## Au-Ag-Zn compound Au2AgZn (space group P4/mmm), P = 8 GPa
DFT-PBEsol results
lowest optical phonon at the zone centre (negative if imaginary): 73.11 cm⁻¹

## scandium aluminum nitride (Sc2AlN3) (space group I4/mmm)
GAM results
lowest optical phonon at the zone centre (negative if imaginary): -77.18 cm⁻¹

## GaSeBr (space group P21/m)
r²SCAN+D3(BJ) results
lowest optical phonon at the zone centre (negative if imaginary): 48.16 cm⁻¹

## InAlB2N4 (space group Pmm2)
PET-OMat-S (machine-learned potential) results
lowest optical phonon at the zone centre (negative if imaginary): 150.4 cm⁻¹

## Co2GaGe (space group Fm-3m), +3% biaxial strain in the (001) plane
DFT-PBEsol results
lowest optical phonon at the zone centre (negative if imaginary): 149.0 cm⁻¹

## indium telluride (In2Te) (space group C2/m), (001) biaxial strain, ε = -4.5%
DFT-r2SCAN results
lowest optical phonon at the zone centre (negative if imaginary): 25.24 cm⁻¹

## barium calcium zinc silicide (BaCaZn2Si2) (space group P-3m1), at the lattice parameters of BaCaZn2Ge2
DFT-PBEsol results
lowest optical phonon at the zone centre (negative if imaginary): 83.22 cm⁻¹

## BaRh2GeAs (space group I4mm), +3% biaxial strain in the (001) plane
rev-vdW-DF2 results
lowest optical phonon at the zone centre (negative if imaginary): 79.90 cm⁻¹

## M'-yttrium tantalate
DFT-HSE06 results
lowest optical phonon at the zone centre (negative if imaginary): 116.7 cm⁻¹

## vanadium iridium germanide (V6IrGe) (space group Pm-3)
PET-OMat-S (machine-learned potential) results
lowest optical phonon at the zone centre (negative if imaginary): 127.8 cm⁻¹

## theta-alumina
DFT-r2SCAN results
lowest optical phonon at the zone centre (negative if imaginary): 201.2 cm⁻¹
mean lattice thermal conductivity at 300 K: 39.52 W/(m K)
mean lattice thermal conductivity at 300 K with a single isotope of each element: 39.59 W/(m K)
observed: Al2O3 (trigonal, R-3c): thermal conductivity = 35 W/(m K)

## beta-tungsten diphosphide, +2% biaxial strain in (001), no Poisson relaxation
PET-OMAD-S (machine-learned potential) results
lowest optical phonon at the zone centre (negative if imaginary): 139.8 cm⁻¹

## WAg2Cu (space group P4/mmm)
PET-OMat-S (machine-learned potential) results
lowest optical phonon at the zone centre (negative if imaginary): 85.47 cm⁻¹

## Hf-Pd-Ag compound Hf2PdAg3 (space group P4mm)
DFT-PBEsol results
lowest optical phonon at the zone centre (negative if imaginary): 80.03 cm⁻¹
resistivity from phonons at 300 K (in the basal plane): 28.26 μΩ cm
resistivity from phonons at 300 K (along c): 82.66 μΩ cm
electron-phonon coupling constant λ: 0.343
electrons' mean free path at 300 K: 7.209 nm

## MgMoSe4 (space group P2/c)
DFT-r2SCAN results
lowest optical phonon at the zone centre (negative if imaginary): 30.75 cm⁻¹

## Zr-Fe compound ZrFe5 (space group F-43m), P = 5 GPa
DFT-PBEsol results
lowest optical phonon at the zone centre (negative if imaginary): 170.3 cm⁻¹

## Zr-Ag-Al compound Zr2AgAl (space group P4/mmm), ε_[110] = +1%, uniaxial
DFT-r2SCAN results
lowest optical phonon at the zone centre (negative if imaginary): 109.2 cm⁻¹

## rubidium platinum selenide (RbPt2Se3) (space group R-3m)
DFT-r2SCAN results
lowest optical phonon at the zone centre (negative if imaginary): 41.65 cm⁻¹
mean lattice thermal conductivity at 300 K: 2.365 W/(m K)
lattice thermal conductivity across the c axis at 300 K: 3.325 W/(m K)
lattice thermal conductivity along the c axis at 300 K: 0.445 W/(m K)
mean lattice thermal conductivity at 300 K with a single isotope of each element: 2.453 W/(m K)

## HgBeZn2S2Se2 (space group P2), +1.5% [001]/[010] shear strain
DFT-HSE06 results
lowest optical phonon at the zone centre (negative if imaginary): 49.89 cm⁻¹

## LiSb3O4Cl2 (space group Amm2), (100) biaxial strain, ε = +1%
DFT-HSE06 results
lowest optical phonon at the zone centre (negative if imaginary): 68.16 cm⁻¹

## Ta-W-Cu compound Ta2W2Cu (space group C2/m)
EAM (force field) results
lowest optical phonon at the zone centre (negative if imaginary): 82.35 cm⁻¹

## Bi2Te2O7 (space group C2/m), ε_[100] = -2%, uniaxial
DFT-r2SCAN results
lowest optical phonon at the zone centre (negative if imaginary): -65.47 cm⁻¹
mean electronic relative permittivity: 4.669
long-wavelength refractive index (mean over directions): 2.161

## Mn-Fe-Ga compound Mn2FeGa (space group F-43m), -3% biaxial strain in (001), no Poisson relaxation
DFT-PBEsol results
remark: doubtful
lowest optical phonon at the zone centre (negative if imaginary): 210.6 cm⁻¹

## SnPtS2Se2 (space group C2/m)
r²SCAN+rVV10 results
lowest optical phonon at the zone centre (negative if imaginary): 87.18 cm⁻¹

## CdSn3TeSSe2 (space group Amm2)
DFT-PBEsol results
lowest optical phonon at the zone centre (negative if imaginary): 21.49 cm⁻¹

## lithium strontium silver oxide (LiSr2AgO4) (space group P4/mmm)
DFT-PBEsol results
lowest optical phonon at the zone centre (negative if imaginary): 100.4 cm⁻¹

## TiRh2 (space group Cmmm), +0.5% biaxial strain in the (001) plane
DFT-HSE06 results
lowest optical phonon at the zone centre (negative if imaginary): 95.67 cm⁻¹

## HfSeH2 (space group Pmn21), ε_[100] = -2%, uniaxial
PET-OMAD-S (machine-learned potential) results
lowest optical phonon at the zone centre (negative if imaginary): 99.31 cm⁻¹

## NiPSe (space group Pmn21)
DFT-PBEsol results
lowest optical phonon at the zone centre (negative if imaginary): 120.2 cm⁻¹

## GaAl5N5Sb (space group P3m1)
DFT-PBEsol results
lowest optical phonon at the zone centre (negative if imaginary): 18.29 cm⁻¹

## La2CF2 (space group P-3m1)
DFT-PBEsol results
lowest optical phonon at the zone centre (negative if imaginary): 92.63 cm⁻¹

## In3GaSe3S (space group Cm), +1% uniaxial strain along [001]
rVV10 results
lowest optical phonon at the zone centre (negative if imaginary): 41.18 cm⁻¹